Calculated properties

crystal; space group; case; theory; result; lab value
Dy3Sc2Ga3O12 (dysprosium scandium gallium oxide); P1, #1; -; DFT-r2SCAN; "D_calc 7.36 g/cc; formation energy ΔE_cp relative to the most competing phases 79 meV atom⁻¹"; -
Sr3HfTiGeO9; P3m1, #156; -; DFT-r2SCAN; "D_calc 6.40 g/cc; formation energy ΔE_cp relative to the most competing phases 16 meV atom⁻¹; energy of cohesion 6.25 eV per atom"; -
titanium disulfide; R-3m, #166; -; r²SCAN+rVV10; "D_calc 2.93 g/cc; formation energy ΔE_cp relative to the most competing phases 27 meV atom⁻¹; energy of cohesion 5.18 eV per atom"; "TiS2 (P-3m1): cohesive energy = 4.94 eV per atom (heats of formation); TiS2 (hexagonal, P-3m1): density = 3.22 g/cm³"
Hf3Pb2B4; P-6m2; -; DFT-PBEsol; "D_calc 12.26 g/cc; formation energy ΔE_cp relative to the most competing phases 64 meV atom⁻¹; total density of states (TDOS) at E_F 0.39 per eV per atom"; -
Na20Ag3InGe8Se28; P1, #1; -; HSEsol; D_calc 4.03 g/cc; -
Ni5Pt3; P3m1; -; DFT-r2SCAN; "D_calc 14.40 g/cc; formation energy ΔE_cp relative to the most competing phases 48 meV atom⁻¹; energy of cohesion 5.10 eV per atom; total density of states (TDOS) at E_F 0.85 per eV per atom"; -
AgAu2TaTe4 (silver gold tantalum telluride); P-42m, #111; -; r²SCAN+rVV10; "D_calc 8.10 g/cc; formation energy ΔE_cp relative to the most competing phases 15 meV atom⁻¹; energy of cohesion 3.84 eV per atom"; -
Co2AsP3; P2_1, #4; -; DFT-r2SCAN; "D_calc 5.85 g/cc; formation energy ΔE_cp relative to the most competing phases 12 meV atom⁻¹; energy of cohesion 4.19 eV per atom"; -
magnesium silicon arsenide; Pmc2_1, #26; -; DFT-r2SCAN; "D_calc 3.58 g/cc; energy of cohesion 3.40 eV per atom"; -
barium hexafluorotitanate; R-3m, #166; -; DFT-r2SCAN; "D_calc 4.34 g/cc; formation energy ΔE_cp relative to the most competing phases -96 meV atom⁻¹; energy of cohesion 5.47 eV per atom"; -
Th5Be4Ga2Ge2Si3; P3m1, #156; -; DFT-r2SCAN; "D_calc 8.06 g/cc; formation energy ΔE_cp relative to the most competing phases 35 meV atom⁻¹; energy of cohesion 5.15 eV per atom; total density of states (TDOS) at E_F 0.22 per eV per atom"; -
Ta2AlB6 (tantalum aluminum boride); P6/mmm, #191; -; DFT-PBEsol; "D_calc 9.42 g/cc; formation energy ΔE_cp relative to the most competing phases 57 meV atom⁻¹; total density of states (TDOS) at E_F 0.26 per eV per atom"; -
Pd-Cu-Zn compound PdCu3Zn2; C2, #5; nonmagnetic calculation; DFT-r2SCAN; "D_calc 9.32 g/cc; energy of cohesion 3.33 eV per atom; total density of states (TDOS) at E_F 0.282 per eV per atom"; -
Ti3NbO6; R3; -; DFT-r2SCAN; "D_calc 5.15 g/cc; formation energy ΔE_cp relative to the most competing phases 77 meV atom⁻¹; energy of cohesion 6.72 eV per atom; total density of states (TDOS) at E_F 0.11 per eV per atom"; -
CoOsGe2 (cobalt osmium germanide); P2_1, #4; -; DFT-r2SCAN; "D_calc 12.01 g/cc; formation energy ΔE_cp relative to the most competing phases 94 meV atom⁻¹; energy of cohesion 5.13 eV per atom"; -
Ti2BO; I4_1/amd, #141; -; DFT-r2SCAN; "D_calc 5.10 g/cc; formation energy ΔE_cp relative to the most competing phases 37 meV atom⁻¹; energy of cohesion 6.43 eV per atom; total density of states (TDOS) at E_F 0.41 per eV per atom"; -
Dy2Ge2O7; P41212; -; DFT-PBEsol; "D_calc 6.77 g/cc; formation energy ΔE_cp relative to the most competing phases 34 meV atom⁻¹"; -
Ba9In3O2 (barium indium oxide); P-3m1, #164; -; DFT-r2SCAN; "D_calc 5.13 g/cc; formation energy ΔE_cp relative to the most competing phases 33 meV atom⁻¹; energy of cohesion 3.30 eV per atom; total density of states (TDOS) at E_F 0.95 per eV per atom"; -
K2CaOsO6 (potassium calcium osmium oxide); Fm-3m, #225; -; r²SCAN+U; "D_calc 4.70 g/cc; formation energy ΔE_cp relative to the most competing phases -39 meV atom⁻¹"; -
NaLiTiCl6 (sodium lithium titanium chloride); R-3, #148; -; r²SCAN+rVV10; "D_calc 2.41 g/cc; formation energy ΔE_cp relative to the most competing phases 23 meV atom⁻¹; energy of cohesion 3.71 eV per atom"; -
Ti5Os2O2 (titanium osmium oxide); P4/mmm, #123; -; DFT-r2SCAN; "D_calc 9.46 g/cc; formation energy ΔE_cp relative to the most competing phases 72 meV atom⁻¹; energy of cohesion 6.61 eV per atom; total density of states (TDOS) at E_F 0.38 per eV per atom"; -
Er3WN3 (erbium tungsten nitride); P4/nmm, #129; -; DFT-r2SCAN; "D_calc 12.06 g/cc; formation energy ΔE_cp relative to the most competing phases 72 meV atom⁻¹; total density of states (TDOS) at E_F 0.15 per eV per atom"; -
Cu6As2Se; P4/nmm, #129; -; DFT-r2SCAN; "D_calc 7.91 g/cc; formation energy ΔE_cp relative to the most competing phases 53 meV atom⁻¹; energy of cohesion 3.52 eV per atom; total density of states (TDOS) at E_F 0.29 per eV per atom"; -
Sr2CeZrO6 (strontium cerium zirconium oxide); R3, #146; -; DFT-r2SCAN; "D_calc 5.26 g/cc; formation energy ΔE_cp relative to the most competing phases 62 meV atom⁻¹; energy of cohesion 6.49 eV per atom"; -
Cs6Li6Sc47In37Te96; P-3m1, #164; -; r²SCAN+rVV10; "D_calc 5.51 g/cc; total density of states (TDOS) at E_F 0.02 per eV per atom"; -
SnTe; R-3; -; r²SCAN+rVV10; "D_calc 4.59 g/cc; formation energy ΔE_cp relative to the most competing phases 171 meV atom⁻¹; energy of cohesion 3.10 eV per atom"; SnTe (Fm-3m): density = 6.48 g/cm³, cohesive energy = 568 kJ/mol (heats of formation)
D88 Mn5Ge3; -; -; revTPSS; "D_calc 7.74 g/cc; total density of states (TDOS) at E_F 0.60 per eV per atom"; -
Ti3Ga2N2 (titanium gallium nitride); P-3m1, #164; -; DFT-r2SCAN; "D_calc 5.76 g/cc; formation energy ΔE_cp relative to the most competing phases 44 meV atom⁻¹; energy of cohesion 5.48 eV per atom; total density of states (TDOS) at E_F 0.52 per eV per atom"; -
CsAgHfTe2Se; P2_1/m, #11; -; r²SCAN+rVV10; "D_calc 6.68 g/cc; energy of cohesion 4.14 eV per atom"; -
Cu-Sn compound Cu9Sn8; Fmm2, #42; -; DFT-r2SCAN; "D_calc 8.22 g/cc; formation energy ΔE_cp relative to the most competing phases 24 meV atom⁻¹; energy of cohesion 3.57 eV per atom; total density of states (TDOS) at E_F 0.29 per eV per atom"; -
LiSbS2; Pnma; -; r²SCAN+D4; "D_calc 3.64 g/cc; formation energy ΔE_cp relative to the most competing phases -15 meV atom⁻¹"; -
Y-Ni-Pd compound Y3NiPd; C2/m, #12; -; DFT-r2SCAN; "D_calc 6.06 g/cc; formation energy ΔE_cp relative to the most competing phases 0 meV atom⁻¹; energy of cohesion 4.75 eV per atom; total density of states (TDOS) at E_F 0.72 per eV per atom"; -